First-principles data

Calculations on interstitial Mg in Cu2CdSnSeS3 [Cm] with r²SCAN, against HSE06's band edges yield a depth of the donor charge transition level from the CBM of 0.16 eV and a trap depth of the deepest defect level, relative to the nearest band edge of 0.16 eV.